Calculated properties

[DFT-LDA] Ni8BC3 [P422] (remark: doubtful: it includes the strain energy of another functional's geometry): energy of mixing ΔE_mix (reference states: Ni2B and Ni2C, both in space group I4/mcm) = -2.397 meV per atom